SrAuAl$_{2}$Ge (strontium gold aluminum germanide) [I4mm]
functional: LDA (VWN)
electronic density of states near the Fermi level (within about 0.2 eV): 0.259 states/eV per atom

RuIrO$_{4}$ (ruthenium iridium oxide) [Cmmm], +3% uniaxial strain along [010], other dimensions held
functional: DFT (PBEsol)
electronic density of states near the Fermi level (within about 0.2 eV): 0.500 states/eV per atom
strain energy: 13.53 meV atom⁻¹
uniaxial stress σ (positive in tension): 13.82 GPa